Simulation summary

compound	space group	case	theory	remark	result	measured
aluminium nitride	-	Hᵢ-Li_Al associate, most stable geometry for each charge state	DFT-HSE06	not checked against measurements	lowest eigenvalue of the elastic dipole tensor in charge state 0 (positive for lattice expansion) 5.8 eV; second-largest principal component of the elastic dipole tensor for charge state 0 (positive if the defect expands the lattice) 8.4 eV; highest principal component of the elastic dipole tensor, P_max (charge state 0, positive for expansion of the host) 9.1 eV	-
wurtzite GaN	P63mc	As on N's site, in its lowest form at each charge	DFT-HSE06	not checked against measurements	(+1/0) CTL above the VBM 0.45 eV; pressure coefficient of the (+1/0) transition level relative to the valence band maximum 0 meV/GPa; pressure derivative of the (+1/0) level depth below the conduction-band minimum 38 meV/GPa	GaN (P63mc): defect level above the valence band 0.6 eV (for As, donor-like state, approximate value)